crystal	case	method	remark	result
a-HfO2, initially bare, with O swapped for 2 Br at 2.5 nm⁻²	recoil ejection of Hf from the surface, Hf pushed directly away from the surface along its normal, 3 Hf-O and 4 Hf-Br bonds holding it, 1.62 Å beneath the uppermost atom, 1.19 nm² cell at 0 K	r²SCAN molecular dynamics	not checked against measurements; may be off, as the trajectory didn't conserve energy well; a learned potential made the glass	estimated outward kinetic energy of the ejected HfBr4 after a recoil of 12.24 eV 0.36 eV
surface reaction H2O_ads → OH_ads + H_ads on Mo(110) with 3.6 × 10¹⁴ cm⁻² of preadsorbed PF3	A = 1.12 nm²	rev-vdW-DF2	-	O–H distance in the transition state, breaking bond 1.21 Å; ν‡ (magnitude of the imaginary frequency, fixed slab) 1215 1/cm; net Bader charge on the adsorbate in the activated complex -0.30 e; zero-point energy contribution to the forward activation barrier -0.20 eV
reaction Al(dmap)I* → AlI* + dmap* on Al/Cu-terminated θ-CuAl2(101)	dmap: 1-dimethylamino-2-propoxide	rev-vdW-DF2	this method puts whole depositions too far uphill	energy change of the surface reaction, each species adsorbed on its own 0.55 eV
amorphous SiO2 with 4.1 OH per nm²	band of the rock of CH3 bonded to Si (the 2nd highest in wavenumber of 3 such; one mode per cell) at the reacting site after the step O-H* + SiMe3(NEt2) → O-SiMe2(NEt2)* + CH4, 1.5 nm² cell	rev-vdW-DF2	not checked against measurements; one small patch, and a learned potential made the glass; the product may have lower forms	I_IR per cell (E ⊥ surface) 1.5 km/mol